DFT results

With HSE06, we obtain for LaAg₄Zn (space group Cmmm, No. 65) (remark: without LO-TO splitting) a top optical phonon of 180 cm-1. Calculations on WPt₂Cu (space group P4/mmm, No. 123) (biaxial ε_∥ = +0.75%, (100) plane) with PBEsol (remark: without LO-TO splitting) yield a top optical phonon of 213 cm-1. Calculations on CoPt (space group R3̄m, No. 166) with r2SCAN (remark: without LO-TO splitting) yield a top optical phonon of 277 cm-1. Calculations on BiPTe₂I₂ (space group Pm, No. 6) with PET-OMat-S+D3(BJ) (machine-learned potential) (remark: without LO-TO splitting) yield a top optical phonon of 274 cm-1. Calculations on MgCd3S3Te (space group Pmn21) with MACE-MPA-0 (machine-learned potential) (remark: without LO-TO splitting) yield a top optical phonon of 294 cm-1. With MACE-MPA-0 (machine-learned potential), we obtain for PdPtSn₄ (space group P4/mmm, No. 123) (remark: without LO-TO splitting) a top optical phonon of 145 cm-1. Calculations on SrMgCdN₂ (space group I4mm, No. 107) with MACE-MPA-0 (machine-learned potential) (remark: without LO-TO splitting) yield a top optical phonon of 636 cm-1. With MACE-MPA-0 (machine-learned potential), we obtain for CdIn₂SiN₄ (space group I4̄2m, No. 121) (P = 5 GPa) (remark: without LO-TO splitting) a top optical phonon of 754 cm-1.